DFT results

With r²SCAN, we obtain for an O atom (bonded to 1 In, 1 Ga and 2 Zn; 2.71 Å from the defect) at an O vacancy holding one H (charge -1; as H on metal; the missing O was bonded to 1 Ga and 2 Zn; nearest metals Ga at 1.8 Å, Zn at 2.1 Å, In at 2.5 Å, Zn at 3.0 Å and Zn at 3.4 Å) in InGaZnO<sub>4</sub> in the amorphous phase (remark: such values missed their lab check; a learned potential made the glass; metals trap two of the electrons, and in HSE06 such forms are almost never as stable as charge +1; includes a lasting rearrangement of the glass) a quadrupole coupling C_Q of ¹⁷O of 1.93 MHz and a field-gradient asymmetry η of 0.72.
With r2SCAN+rVV10, we obtain for pinacolborane adsorbed on methylated amorphous SiO<sub>2</sub> with 2.8 Si-CH<sub>3</sub>/nm² and 1.4 OH/nm² (model of SiOCH) (1.45 nm² cell) (remark: one patch of a glass that a learned potential made; the slab may have a lower form) a change in the cell's dipole moment on adsorption (positive if its positive end points outward) of -0.09 e Å, a zero-point correction to the adsorption energy of 0.04 eV and a harmonic entropy of adsorption (250 °C, 1 bar) of -177 J/(mol K).
Calculations on the gas-phase dissociative electron attachment e⁻ + Ta(tBu)Cl4 → Ta(tBu)Cl3 + Cl⁻ with B2GP-PLYP-D3(BJ)//ωB97X-D3(BJ) (remark: not checked against measurements) yield a thermochemical threshold energy at 0 K of 0.31 eV.
With r²SCAN, we obtain for Be on W's site in W (space group Im-3m) a relaxation volume (216-site supercell) of -4.8 Å³, a distance from the defect atom to the nearest W atom of 2.74 Å and a Bader charge of the Be defect atom of 1.04 e.
Calculations on the removal of one surface atom as GeO(g) on Cl-passivated Si<sub>0.5</sub>Ge<sub>0.5</sub>(100)-2×1 (1 Cl/dimer atom) at an added O coverage of 6.5 atoms nm⁻² (1.23 nm² cell) with HSE06//r2SCAN+rVV10 (remark: not checked against measurements; a rebuilt layer, which a real surface needn't reach; an upper bound; one random arrangement of the alloy) yield a removal energy (at the easiest site found, with any ligands taken from the surface) of 2.18 eV.
Calculations on [BiCl<sub>5</sub>(H<sub>2</sub>O)]2− in water (octahedral, singlet) with B3LYP-D4/C-PCM with no outer waters yield a O-H bond length of the most positive H of 0.972 Å, a zero-point energy of 70.3 kJ/mol and a coordination number of Bi of 6.
With RPBE//rev-vdW-DF2, we obtain for the reaction SiCl3N(CH3)2* → N(CH3)2* + SiCl3* on Ni/Si-terminated NiSi(111) (remark: only an estimate, as no saddle converged; further bonds break past the saddle) an energy of the transition state relative to the gas-phase reactant of 1.53 eV.
With ωB97M-V//r2SCAN+rVV10, we obtain for the reaction La* + F* + Si(CH3)3(OCH3)(g) → La(OCH3)* + SiF(CH3)3(g) at a top La atom (originally bonded to 9 F) on LaF<sub>3</sub> (0001) surface (1.33 nm² cell) (remark: not checked against measurements) a reaction energy of the ligand's uptake of 0.00 eV.
Calculations on an O atom (bonded to 5 Zn at 2.02 to 2.30 Å) in amorphous oxide of Ga and Zn in the atomic ratio 1:5 (defect-free, quenched sample 1) with LAK on r2SCAN geometries (remark: such values missed their lab check; a learned potential made the glass) yield a quadrupole coupling C_Q of ¹⁷O of -1.62 MHz.
Calculations on a free-standing (101) film of 3 cation layers cut from polar orthorhombic (Pca21) Hf0.5Zr0.5O2 (polar axis c, Hf and Zr in alternate planes, bare, faces named by its polarization as cut) with r2SCAN+rVV10 (remark: not checked against measurements; the film left that phase as it relaxed, and what it became depends on the search) yield an excess energy per surface area (mean of both faces, relative to the crystal) of 1.891 J/m², an energy relative to the bulk monoclinic (P21/c) phase of 1486.5 meV per cation and a vacuum level at the polarization's positive face minus that at its negative face of 0.07 eV.
Calculations on the bound vacancy–fluorine pair in Pt (space group Fm-3m) (vacancies in equilibrium, under 1 bar of F2, if no compound forms) with r2SCAN+rVV10 on rescaled r2SCAN geometries (remark: not checked against measurements; run without spin, though r2SCAN would give the crystal moments) yield a log10 of the solubility in F atoms per host atom (100 °C) of -6.7, a log10 of the solubility in F atoms per host atom (400 °C) of -5.1 and a log10 of the solubility in F atoms per host atom (800 °C) of -4.3.
With rev-vdW-DF2, we obtain for NH<sub>2</sub>/CoSi<sub>2</sub>(111) (Si-terminated) a net Bader charge on the adsorbate of -0.63 e, a work function change on adsorption (one adsorbate per 1.12 nm²) of -0.53 eV and a highest harmonic wavenumber of the adsorbate of 3446 cm-1.
Calculations on an In atom (bonded to 5 O at 2.09 to 2.17 Å) (the lower in coupling of 2 such) in In<sub>2</sub>O<sub>3</sub> in the amorphous phase (defect-free, quenched sample 3) with LAK on r2SCAN geometries (remark: such values missed their lab check, which had only other elements; a learned potential made the glass) yield a quadrupole coupling C_Q of ¹¹⁵In of 121 MHz.
With r2SCAN on HSE06 geometries, we obtain for Sn substituting for Si in Si<sub>2</sub>N<sub>2</sub>O (space group Cmc2<sub>1</sub>) (charge -1, spin 1/2, about C1 symmetry, nucleus: N with 2 Si at 1.68 to 1.69 Å and 1 Sn at 2.05 Å, 2.05 Å from the atom with the most spin) (remark: this charge is never the stable one) a quadrupole coupling eQVzz/h of ¹⁴N of -1.94 MHz and a net spin on the atom (in its Voronoi cell) of 0.049 electrons.
Calculations on the reaction AlCl2(NH3)(g) + e⁻ → AlCl(NH3)⁻(g, weakly bound fragment complex) + Cl(g) with ωB97M-V//ωB97X-D3(BJ) (remark: not checked against measurements) yield a thermochemical threshold energy at 0 K of 3.76 eV.
Calculations on vacancy-assisted diffusion of substitutional Si on Al sites in θ-Al<sub>2</sub>O<sub>3</sub> (space group C2/m) (path: the lowest for long-range travel along one line, charge -2) with HSE (remark: a rival form or path lies close; not checked against measurements) yield a migration volume (positive if pressure raises the barrier) of 1.4 Å³, a slope of the migration barrier with tensile biaxial strain in the (001) plane of -169 meV/% and a slope of the migration barrier with tensile strain under uniaxial stress along [100] of 56 meV/%.
With r2SCAN+rVV10, we obtain for HF on hydroxylated m-HfO<sub>2</sub>(-111) (2.3 terminal OH, 2.3 bridging OH, 2.3 H<sub>2</sub>O per nm²) (coverage 0.76 per nm², intact) (remark: not checked against measurements; at best metastable, as a reacted form is lower in r2SCAN+rVV10) an adsorption energy (negative if bound) of -0.81 eV.
Calculations on the gas-phase dissociative electron attachment e⁻ + SiMe2(NMe2)2 → SiMe(NMe2)2⁻ + CH3 with PBE0-D3(BJ)//ωB97X-D3(BJ) (remark: not checked against measurements) yield a thermochemical threshold energy at 0 K of 2.98 eV.
With r2SCAN+rVV10, we obtain for a single Cu adatom on the Ru_0.75Zn_0.25 top layer of Ru(0001) (remark: this method missed its lab check on metal adatoms; the slab's magnetism may be an artefact; the added element's arrangement is assumed) an adsorption energy from the free atom (negative if bound) of -3.532 eV.
With scalar-relativistic r2SCAN, we obtain for a single gas-phase pair of neutral Cd and Au atoms (lowest electronic state found) a highest occupied orbital energy (0.9 Å apart) of -5.44 eV, a highest occupied orbital energy (1 Å apart) of -6.35 eV, a highest occupied orbital energy (1.1 Å apart) of -5.84 eV, a highest occupied orbital energy (1.2 Å apart) of -4.95 eV, a highest occupied orbital energy (1.3 Å apart) of -4.14 eV and a highest occupied orbital energy (1.4 Å apart) of -3.61 eV.
Calculations on the gas-phase EI fragmentation pathway WCl<sub>4</sub> + e⁻ → WCl<sub>3</sub> + Cl⁺ + 2e⁻ with CCSD(T)//ωB97X-D3(BJ) (remark: not checked against measurements) yield a thermochemical threshold energy at 0 K of 16.64 eV.
With LAK on r2SCAN geometries, we obtain for SiGe (F-43m) with In on 3.12% of the Ge sites (7.3×10²⁰ cm⁻³) (ordered alloy, periodic array of neutral dopants, at the undoped r2SCAN lattice, no spin-orbit coupling) (remark: the same calculation in HSE06 missed its lab check) an optical effective mass (undoped host with as many holes in rigid bands) of 0.334 m_e and a unscreened plasma energy (undoped host with as many holes in rigid bands) of 1.74 eV.
With PBE0-D3(BJ)//ωB97X-D3(BJ), we obtain for the gas-phase dissociative ionization e⁻ + NbO(NH2)3 → NbO(NH2)2⁺ + NH2 + 2 e⁻ (remark: not checked against measurements; a structure keeps a stray imaginary mode) a thermochemical threshold energy at 0 K of 10.92 eV.
With optB88-vdW on rev-vdW-DF2 geometries, we obtain for an ordered monolayer of the carboxylic acid C13H10O2 (R-COOH → RCOO* + H*, R = biphenyl-4-yl, H* on a surface anion) on bare Cu2O(111) (remark: not checked against measurements; a non-stoichiometric surface may be more stable; a small difference, which magnifies errors; at one density or more, not every molecule is bonded to the surface; at one density or more, protons moved, so the layer isn't quite the equation's product; at one density or more, includes a rearrangement of the surface) a reaction energy per added molecule (on going from 3.23 to 4.84 per nm², negative if favourable) of -1.9 eV.